DFT results

Crystal & Space group & Theory & Remark & Mixing energy relative to YClBr2 and YClI2 in the C2/m structure [meV/atom] \\
\hline
monoclinic YClIBr & C2, #5 & SCAN & doubtful: it includes the strain energy of another functional's geometry & 2.110 \\